Computed values

With HSE12, we obtain for the Ba1 Cl4 Zn1 (001) surface [Pbcn, orthorhombic] (10.2 Å slab) a VBM depth below vacuum of 9.03 eV.